Calculated properties

the reaction HCOOH* → HCOO* + H* on Ru(10-15) precovered with 1.2 chd per nm², 1.69 nm² cell, chd: 1,3-cyclohexadiene
functional: RPBE//rev-vdW-DF2
activation barrier relative to the adsorbed reactant: 0.14 eV
E_a of the reverse step, with the products adsorbed apart as the reference: 1.48 eV

the reaction Ir(C2H4)2(acac)* → Ir(CH3C(O)CC(CH3)O)(C2H4)2* + H* on Ir(111) precovered with 6.2 CH3 per nm², 1.61 nm² cell, acac: acetylacetonate
functional: optB88-vdW//rev-vdW-DF2
remark: the same calculation in rev-vdW-DF2 missed its lab check on clean surfaces' barriers
activation barrier relative to the adsorbed reactant: 1.68 eV
transition-state energy relative to the gas-phase reactant: 0.71 eV

reaction Rh(EtCp)(chd)* → Rh(cyclo[C(CHCH3)CHCHCHCH])(chd)* + H* on Rh(111) precovered with 1.3 (EtCp) per nm², 1.57 nm² cell, chd: 1,3-cyclohexadiene
functional: r²SCAN+rVV10//rev-vdW-DF2
remark: the same calculation in rev-vdW-DF2 missed its lab check on clean surfaces' barriers; the slab's lower magnetic state isn't used
activation barrier relative to the adsorbed reactant: 0.38 eV
coverage-induced shift of the transition-state energy from its clean-surface value, both relative to the gas phase: 0.42 eV

dissociation step *Mo(C6H6)(CO)3 → *Mo(CO)3 + *C6H6 on H/Mo(110) with 11.4 H atoms per nm² already on the surface, 1.75 nm² cell
functional: RPBE//rev-vdW-DF2
remark: the surface itself rearranges; only an estimate, as no saddle converged
activation barrier relative to the adsorbed reactant: 4.17 eV
transition-state energy relative to the gas-phase reactant: 2.42 eV